First-principles data

pyrite-type RhO₂ by r2SCAN -> density ρ 7.89 g cm⁻³, formation energy with respect to competing phases 56 meV atom⁻¹, E_coh 4.61 eV/atom, density of states at the Fermi level 0.33 per eV per atom [experiment: RhO2 (P42/mnm): density = 7.2 g/cm³]